Formula	Symmetry	System	Functional	Remark	Formation energy per atom [eV/atom]	experiment
SnTiBr6 (tin titanium bromide)	C2/m	-	DFT (LDA)	-	-1.31	-
Si7Ge2Sn5	R3m	-	MS1	doubtful: it includes the strain energy of another functional's geometry	0.17	-
Li3NbS2Se2	Cc	Cc order with 53% unlike pairs	hybrid DFT (HSE06)	-	-1.21	-
Pd7Ge2Si2	P3m1	-	DFT (PBEsol)	-	-0.46	-
intermetallic Mn5Ru	Amm2	-	DFT (PBEsol)	doubtful: the reference from which the result counts may be unsound	-0.01	-
LuZr4TiGe4	P4/m	-	optB86b-vdW	doubtful: it includes the strain energy of another functional's geometry	-0.78	-
Y2WCo2	Immm	-	PET-OMat-S (machine-learned potential)	-	-0.08	-
intermetallic TiRhCo2	P4/mmm	-	DFT (PBEsol)	-	-0.40	-
Ga5AlAs4Sb2	P3m1	-	PET-OMat-S (machine-learned potential)	-	-0.25	-
Ti2Ni3Cu3	R32	-	MACE-MPA-0 (machine-learned potential)	-	-0.25	-
Ag2Cu2O3 (silver copper oxide)	I4_1/amd	-	DFT (PBEsol)	doubtful	-0.37	-
Ca4AgGeN2	Amm2	-	SOGGA	doubtful: it includes the strain energy of another functional's geometry	-0.66	-
intermetallic CrPt6In	P4/mmm	-	DFT (LDA)	doubtful: it includes the strain energy of another functional's geometry	-0.28	-
Ru3Co3Pt2Ni2	P4mm	-	DFT (r2SCAN)	doubtful: it includes the strain energy of another functional's geometry	0.12	-
GdAgS2 (gadolinium silver sulfide)	R-3m	-	DFT (r2SCAN)	-	-1.50	-
intermetallic IrCoNi2Al4	Amm2	-	DFT (PBEsol)	-	-0.72	-
intermetallic FeCo2Cd	P4/mmm	-	rMS-RPBEl	doubtful: it includes the strain energy of another functional's geometry	0.22	-
Fe3GeO4	I-42m	-	DFT (r2SCAN)	not the ground state	-1.01	-
InSiTe3	P-31m	-	DFT (LDA)	doubtful: it includes the strain energy of another functional's geometry	-0.17	-
ordered SnS0.8Se1.2	P3m1	-	rev-vdW-DF2	-	-0.40	-
SnCN2	R-3m	-	PET-OMAD-S (machine-learned potential)	-	0.18	-
In2TiFCl4	P4/mmm	-	SevenNet-l3i5 (machine-learned potential)	-	-1.57	-
C4H7BrAtNS2	Cc	-	hybrid DFT (HSE06)	-	-0.19	-
Pt3SSe5	P31m	-	MACE-MPA-0+D3(BJ) (machine-learned potential)	doubtful: it relaxed to a cell whose proportions differ from the given one's by over 8%	-0.40	-
Sb2SnTeSe4	P1	-	OFR2	doubtful: it includes the strain energy of another functional's geometry	-0.16	-
intermetallic RhAl2	I4/mmm	-	DFT (r2SCAN)	-	-0.84	-
Re3Si (rhenium silicide)	Fm-3m	-	hybrid DFT (HSE06)	-	0.09	Re3Si (phase not stated): formation enthalpy = -51.7 kJ/mol, or -0.134 eV/atom (298 K)
Pb2HgSnS4 (lead mercury tin sulfide)	R-3m	-	TM	doubtful: it includes the strain energy of another functional's geometry	-0.43	-
ZnMoCl6 (zinc molybdenum chloride)	R-3	-	N12	doubtful: it includes the strain energy of another functional's geometry	-0.79	-
Al6N5P	R3	-	RPA@r2SCAN	-	-1.30	-
TiMoCN	R3m	-	DFT (PBEsol)	-	-0.84	-
YSc2ZnN	P4/mmm	-	DFT (PBEsol)	-	-0.98	-